First-principles data

rhombohedral CoZnTe2 (R-3m, rhombohedral) was studied in MACE-MPA-0 (machine-learned potential) (remark: without LO-TO splitting), where its ω_max(Γ) equals 192 cm⁻¹.

Within DFT-PBEsol, AuPbO2 (P63/mmc) (-0.8% uniaxial strain along [0001]) is found to have a computed electronic band gap of 0.00 eV.

Within r2SCAN+D3(BJ), Sb4S3Te3 (P2/m) is found to have a cell volume per atom of 28.5 Å³/atom.

Within EAM (force field), monoclinic TaW3Ag (Cm, monoclinic) (at 2.5 GPa) is found to have a cell volume per atom of 16.8 Å³/atom.

Within DFT-PBE, rhombohedral CoAl2B6 (R-3m, rhombohedral) is found to have a cell volume per atom of 8.3 Å³/atom.

GeSiO4 (I41md) (on the lattice of SnSiO4) was studied in HSE06@PBE, where its computed electronic band gap equals 2.53 eV.

Within DFT-PBEsol, trigonal HgZnTe2 (P3m1, trigonal) is found to have a lowest optical phonon frequency at Γ (imaginary shown as negative) of 23.72 cm⁻¹.

Sc2Al3BN6 (Cm) was studied in DFT-PBEsol, where its computed Eg^dir equals 3.031 eV.